First-principles data

formula	symmetry	system	method	average DOS within approximately ±0.4 eV of the Fermi level [states/eV per atom]
YZrAs	I4/mmm	neutral Y interstitial, 30-atom cell	vdW-DF3-opt2	0.753
Ti₈C₅	No. 166	-	DFT-LDA	0.531